Simulation summary

When the (0001) surface of NaAcTeSe (R3m) is calculated with r2SCAN+rVV10 (remark: may be polar), the surface energy σ is 0.85 J m-2.
We ran r2SCAN+rVV10 on the (100) surface of LiHf2S4 (Fd-3m) and found that its surface energy σ is 0.81 J m-2.
We ran DFT-r2SCAN on LaYO3(11-20) surface (R-3) and found that its surface energy σ is 1.04 J m-2.
When Zr2WRe3(11-23) surface (R-3m) is calculated with DFT-r2SCAN, the surface energy σ is 3.01 J m-2.
We ran r2SCAN+rVV10 on tetragonal Pt2Si(101) surface and found that its surface energy σ is 1.73 J m-2.
When the (121) surface of Mg2ZnN2 (Ibam) is calculated with DFT-r2SCAN (remark: may be polar), the surface energy σ is 1.44 J m-2.
When the (12-38) surface of Ga7Al7BiAs13 (R3) is calculated with DFT-r2SCAN (remark: may be polar), the surface energy σ is 0.80 J m-2.
When Ca4GeSe5(001) surface (P2_1/m) is calculated with r2SCAN+rVV10, the surface energy σ is 0.31 J m-2.